Computed values

According to DD-PBE0 on HSE06 geometries, the hydrogen-silver pair (H(i)–Ag(Si)) in Si-I (charge +1, spin 1/2, about C1 symmetry, nucleus: Si with 4 Si at 2.35 to 2.36 Å, 3.75 Å from the atom with the most spin) (remark: the isotropic part lacks core polarization) has an isotropic ²⁹Si hyperfine coupling a of -17.6 MHz and an axial ²⁹Si hyperfine coupling b (A∥ = a + 2b) of -4.86 MHz.

According to DFT-HSE06, Al on Si's site next to a vacancy of C in 4H-SiC [P63mc] (4H polytype, charge 0, spin 1/2, on the hexagonal site of C and the quasi-cubic site of Si, about Cs symmetry, nucleus: Si with 4 C at 1.88 to 1.89 Å, 6.27 Å from the atom with the most spin, mean of 2 alike) (remark: the isotropic part lacks core polarization) has an isotropic ²⁹Si hyperfine coupling a of -15.6 MHz and an axial ²⁹Si hyperfine coupling b (A∥ = a + 2b) of -1.13 MHz.

At the DFT-HSE06 level, C on Si's site next to a vacancy of N in beta-Si3N4 [P63/m] (charge 0, spin 1/2, on the N site with 3 Si at a mean 1.73 Å, about Cs symmetry, nucleus: Si with 4 N at 1.73 to 1.74 Å, 5.17 Å from the atom with the most spin, mean of 2 alike) (remark: the isotropic part lacks core polarization) shows an isotropic ²⁹Si hyperfine coupling a of -5.49 MHz and an axial ²⁹Si hyperfine coupling b (A∥ = a + 2b) of -0.36 MHz.

At the PBEsol on HSE06 geometries level, the nitrogen-carbon pair (N(O)–C(O)) in alpha-quartz SiO2 [No. 154] (charge 0, spin 1/2, about C1 symmetry, nucleus: Si with 3 O at 1.61 to 1.63 Å and 1 N at 1.76 Å, 2.94 Å from the atom with the most spin) (remark: the isotropic part lacks core polarization) shows an isotropic ²⁹Si hyperfine coupling a of -9.44 MHz and an axial ²⁹Si hyperfine coupling b (A∥ = a + 2b) of -2.44 MHz.